DFT results

DFT (r2SCAN) predicts that LuScPd (I41/amd) has a magnetic moment of 0.00 μ_B/atom.

r²SCAN+rVV10 predicts that Na2CuSbTe3 (P213) has a magnetic moment of 0.00 μ_B/atom.

DFT (r2SCAN) gives Na2Nb2MoO6 (C2221) a magnetic moment of 0.00 μ_B/atom.

DFT (r2SCAN) predicts that La2Y68Th3Mo11O144 (P1) has a magnetic moment of 0.00 μ_B/atom.

r²SCAN+rVV10 predicts that La12GaSi5 (Immm) has a magnetic moment of 0.00 μ_B/atom.

DFT (r2SCAN) gives Nb6AuBi (Pmma) a magnetic moment of 0.00 μ_B/atom.

DFT (r2SCAN) predicts that Mg3Ga8Al2Sn3P16 (P23) has a magnetic moment of 0.00 μ_B/atom.

DFT (r2SCAN) predicts that V5TcNi2 (P-4m2) has a magnetic moment of 0.26 μ_B/atom.

DFT (r2SCAN) predicts that PaPt5Si (P4/mmm) has a magnetic moment of 0.00 μ_B/atom.

r²SCAN+rVV10 predicts that Ba2HgSe2 (P42/mcm) has a magnetic moment of 0.00 μ_B/atom.

DFT (r2SCAN) predicts that K2Zr3N4Te (P4/nmm) has a magnetic moment of 0.00 μ_B/atom.

DFT (r2SCAN) predicts that Y4Hf4N9 (Immm) has a magnetic moment of 0.00 μ_B/atom.

DFT (r2SCAN) gives Ru3Cd (P-3m1) a magnetic moment of 0.00 μ_B/atom.

r²SCAN+rVV10 gives lutetium oxyselenide (I4/mmm) a magnetic moment of 0.00 μ_B/atom.

DFT (r2SCAN) predicts that La2ScPdGa (Cmmm) has a magnetic moment of 0.00 μ_B/atom.

HSE06+D3 predicts that Be2GeSiP4 (I-42m) has a magnetic moment of 0.00 μ_B/atom.

r²SCAN+U gives CuMgO2 (Cmme) a magnetic moment of 0.00 μ_B/atom.

DFT (r2SCAN) gives RbCa2Th2Ti4VO16 (C2/c) a magnetic moment of 0.00 μ_B/atom.

r²SCAN+rVV10 predicts that Gd3IrTe2 (I4/mmm) has a magnetic moment of 0.00 μ_B/atom.

r²SCAN+rVV10 predicts that MgHgIn4Se8 (F-43m) has a magnetic moment of 0.00 μ_B/atom.

DFT (r2SCAN) predicts that Pt8Sb (P-3m1) has a magnetic moment of 0.00 μ_B/atom.

DFT (r2SCAN) gives SrCaCuSF3 (P4/nmm) a magnetic moment of 0.00 μ_B/atom.

DFT (r2SCAN) gives Hf2ZrOs4Ir2Al2Si (P-3m1) a magnetic moment of 0.00 μ_B/atom.

DFT (r2SCAN) gives Cu7Ag (Pmmm) a magnetic moment of 0.00 μ_B/atom.

DFT (r2SCAN) predicts that NaBeN (P213) has a magnetic moment of 0.00 μ_B/atom.

DFT (r2SCAN) predicts that Sr3Nb4O12 (Cmmm) has a magnetic moment of 0.00 μ_B/atom.

HSE06+D3 gives GaSbO3 (Pnma) a magnetic moment of 0.00 μ_B/atom.

DFT (r2SCAN) gives NaRhSi (P4/nmm) a magnetic moment of 0.00 μ_B/atom.

DFT (r2SCAN) gives MgSc2Se4 (Cmcm) a magnetic moment of 0.00 μ_B/atom.

DFT (r2SCAN) predicts that Mg2Mn3O8 (R-3m) has a magnetic moment of 0.00 μ_B/atom.

DFT (r2SCAN) predicts that Sc5Ge2S3 (C2/m) has a magnetic moment of 0.00 μ_B/atom.

hybrid DFT (HSE06) gives Ba3Sr9Bi4Br12 (R-3m) a magnetic moment of 0.00 μ_B/atom.